Calculated properties

V₄SiC₂ [P6₃/mmc] by r2SCAN -> calculated density 5.54 g/cm³, cohesive energy per atom 6.09 eV atom⁻¹, DOS at E_F 0.514 per eV per atom
Ruddlesden–Popper Sr₄Ti₃O₁₀, As interstitial defect (Asᵢ) by r2SCAN (remark: with one O atom pushed out of its site) -> binding energy E_b of one inserted As atom -4.72 eV, relaxation volume of one As interstitial 27.3 Å³